First-principles data

* gaseous Rh(EtCp)(CO)2⁺, doublet, cation of: dicarbonyl(ethylcyclopentadienyl)rhodium: ωB97X-D3(BJ) Hirshfeld charge on the Rh atom 0.37 e, Hirshfeld charge on the ethylcyclopentadienyl ligand 0.40 e, Hirshfeld charge on each carbonyl ligand 0.12 e, Hirshfeld spin population on the Rh atom 0.52, Hirshfeld spin population on the ethylcyclopentadienyl ligand 0.36, Hirshfeld spin population on each carbonyl ligand 0.06
* gaseous RhMeF⁺, triplet, cation of: fluoro(methyl)rhodium: ωB97X-D3(BJ) Hirshfeld charge on the Rh atom 0.95 e, Hirshfeld charge on the methyl ligand 0.23 e, Hirshfeld charge on the F atom -0.18 e, Hirshfeld spin population on the Rh atom 1.76, Hirshfeld spin population on the methyl ligand 0.01, Hirshfeld spin population on the F atom 0.23
* gaseous RhCp(CO)(py)⁺, doublet, cation of: carbonyl(cyclopentadienyl)(pyridine)rhodium: ωB97X-D3(BJ) Hirshfeld charge on the Rh atom 0.37 e, Hirshfeld charge on the cyclopentadienyl ligand 0.22 e, Hirshfeld charge on the carbonyl ligand 0.07 e, Hirshfeld charge on the pyridine ligand 0.34 e, Hirshfeld spin population on the Rh atom 0.61, Hirshfeld spin population on the cyclopentadienyl ligand 0.30
* gaseous RhS, name: rhodium monosulfide: ωB97X-D3(BJ) Hirshfeld charge on the Rh atom 0.24 e, Hirshfeld charge on the S atom -0.24 e, Hirshfeld spin population on the Rh atom 1.89, Hirshfeld spin population on the S atom 1.11
* gaseous Rh(C2H4)2⁻, singlet, anion of: bis(ethylene)rhodium: ωB97X-D3(BJ) Hirshfeld charge on the Rh atom 0.01 e, Hirshfeld charge on each ethylene ligand -0.51 e
* gaseous RhCp(py)⁺, doublet, rearranged, cation of: (cyclopentadienyl)(pyridine)rhodium: ωB97X-D3(BJ) Hirshfeld charge on the Rh atom 0.44 e, Hirshfeld spin population on the Rh atom 0.71
* gaseous RhF2(NH2)⁺, quartet, cation of: amidodifluororhodium: ωB97X-D3(BJ) (remark: a ground state's spin is unsure) Hirshfeld charge on the Rh atom 0.95 e, least positive Hirshfeld charge on one F atom -0.18 e, most positive Hirshfeld charge on one F atom -0.16 e, Hirshfeld charge on the amido ligand 0.39 e, Hirshfeld spin population on the Rh atom 1.65, lowest Hirshfeld spin population on one F atom 0.23
* gaseous RhCp(C2H4), name: (cyclopentadienyl)(ethylene)rhodium: ωB97X-D3(BJ) Hirshfeld charge on the Rh atom 0.31 e, Hirshfeld charge on the cyclopentadienyl ligand -0.10 e, Hirshfeld charge on the ethylene ligand -0.21 e
* gaseous Rh(C2H4)2, name: bis(ethylene)rhodium: ωB97X-D3(BJ) Hirshfeld charge on the Rh atom 0.20 e, Hirshfeld charge on each ethylene ligand -0.10 e, Hirshfeld spin population on the Rh atom 0.92, Hirshfeld spin population on each ethylene ligand 0.04
* gaseous RhCp(CO)(CNMe), name: carbonyl(cyclopentadienyl)(methyl isocyanide)rhodium: ωB97X-D3(BJ) Hirshfeld charge on the Rh atom 0.19 e, Hirshfeld charge on the cyclopentadienyl ligand -0.16 e, Hirshfeld charge on the carbonyl ligand -0.12 e, Hirshfeld charge on the methyl isocyanide ligand 0.09 e
* gaseous RhI2, name: rhodium diiodide: ωB97X-D3(BJ) (remark: a ground state's spin is unsure) Hirshfeld charge on the Rh atom 0.36 e, Hirshfeld charge on each I atom -0.18 e, Hirshfeld spin population on the Rh atom 2.31, Hirshfeld spin population on each I atom 0.34
* gaseous RhCp(CO)(NMe3)⁺, doublet, cation of: carbonyl(cyclopentadienyl)(trimethylamine)rhodium: ωB97X-D3(BJ) Hirshfeld charge on the Rh atom 0.37 e, Hirshfeld charge on the cyclopentadienyl ligand 0.21 e, Hirshfeld charge on the carbonyl ligand 0.07 e, Hirshfeld charge on the trimethylamine ligand 0.35 e, Hirshfeld spin population on the Rh atom 0.63, Hirshfeld spin population on the cyclopentadienyl ligand 0.29
* gaseous RhBr, name: rhodium monobromide: ωB97X-D3(BJ) Hirshfeld charge on the Rh atom 0.37 e, Hirshfeld charge on the Br atom -0.37 e, Hirshfeld spin population on the Rh atom 1.94, Hirshfeld spin population on the Br atom 0.06
* gaseous RhCl(CO), name: carbonylchlororhodium: ωB97X-D3(BJ) (remark: a ground state's spin is unsure) Hirshfeld charge on the Rh atom 0.42 e, Hirshfeld charge on the Cl atom -0.40 e, Hirshfeld charge on the carbonyl ligand -0.03 e, Hirshfeld spin population on the Rh atom 1.94, Hirshfeld spin population on the Cl atom 0.04, Hirshfeld spin population on the carbonyl ligand 0.02
* gaseous Rh(PMe3)⁺, triplet, cation of: (trimethylphosphine)rhodium: ωB97X-D3(BJ) Hirshfeld charge on the Rh atom 0.49 e, Hirshfeld charge on the trimethylphosphine ligand 0.51 e, Hirshfeld spin population on the Rh atom 1.89, Hirshfeld spin population on the trimethylphosphine ligand 0.10
* gaseous RhCl2⁻, triplet, anion of: rhodium dichloride: ωB97X-D3(BJ) Hirshfeld charge on the Rh atom -0.02 e, Hirshfeld charge on each Cl atom -0.49 e, Hirshfeld spin population on the Rh atom 1.81, Hirshfeld spin population on each Cl atom 0.10